DFT results

Task: estimate the r2SCAN+rVV10 result for Cs₂NaGeSb₂ (space group Ibam).
Answer: mean atomic volume 37.1 Å3/atom

Task: estimate the r2SCAN+rVV10 result for NaBa₄Bi₃O (space group I4/mcm).
Answer: mean atomic volume 36.1 Å3/atom

Task: estimate the DFT-r2SCAN result for NdCrO₄Cl (space group C2/m).
Answer: mean atomic volume 17.4 Å3/atom

Q: What does DFT-r2SCAN give for LiPuRuRh (space group F-43m)?
A: The mean atomic volume is 15.7 Å3/atom.

Q: What does r2SCAN+U give for Ba2CuMgCr2F14 (space group C2/c)?
A: The mean atomic volume is 13.0 Å3/atom.

Task: estimate the r2SCAN+rVV10 result for KSrTaSe₄ (space group P2₁/m).
Answer: mean atomic volume 31.1 Å3/atom

Q: What does DFT-r2SCAN give for Ta₁₂V (space group R-3m)?
A: The mean atomic volume is 18.2 Å3/atom.

Task: estimate the DFT-r2SCAN result for Ta₆MnGa (space group Pm-3).
Answer: mean atomic volume 17.0 Å3/atom

Task: estimate the r2SCAN+rVV10 result for C₂₆H₃₆Cd₂N₂S₆ (space group P-1).
Answer: mean atomic volume 11.0 Å3/atom

Task: estimate the DFT-r2SCAN result for NaSrCdF₆ (space group P312).
Answer: mean atomic volume 16.1 Å3/atom

Task: estimate the r2SCAN+U result for KNa₂BaFeTi₃Si₄O₁₈ (space group P1).
Answer: mean atomic volume 12.7 Å3/atom

Task: estimate the DFT-r2SCAN result for YGeS₃ (space group P2₁/c).
Answer: mean atomic volume 22.3 Å3/atom

Q: What does DFT-r2SCAN give for Rh2PdCu9 (space group P4/mmm)?
A: The mean atomic volume is 12.2 Å3/atom.

Task: estimate the DFT-r2SCAN result for TlAl₃S₅ (space group C2/m).
Answer: mean atomic volume 19.6 Å3/atom

Task: estimate the DFT-r2SCAN result for YMg₃Cu (space group Cmmm).
Answer: mean atomic volume 21.8 Å3/atom

Q: What does DFT-r2SCAN give for CsLiOsH6 (space group Cm)?
A: The mean atomic volume is 12.6 Å3/atom.

Task: estimate the DFT-r2SCAN result for V7Pd (space group I4/mmm).
Answer: mean atomic volume 13.3 Å3/atom

Q: What does DFT-r2SCAN give for AcPuO₄(OH)₂ (space group P-1)?
A: The mean atomic volume is 12.7 Å3/atom.

Task: estimate the DFT-r2SCAN result for PtAuSn₂ (space group P-3m1).
Answer: mean atomic volume 21.5 Å3/atom

Task: estimate the DFT-r2SCAN result for ScZrAg₆ (space group Pmm2).
Answer: mean atomic volume 18.2 Å3/atom

Q: What does DFT-r2SCAN give for Zr₆CoNi (space group Amm2)?
A: The mean atomic volume is 19.8 Å3/atom.

Q: What does DFT-r2SCAN give for MgRuIr₂ (space group P4/mmm)?
A: The mean atomic volume is 14.5 Å3/atom.

Q: What does DFT-r2SCAN give for La₂Al (space group P-62m)?
A: The mean atomic volume is 32.2 Å3/atom.

Task: estimate the DFT-r2SCAN result for Sc2Pd8P (space group Immm).
Answer: mean atomic volume 15.7 Å3/atom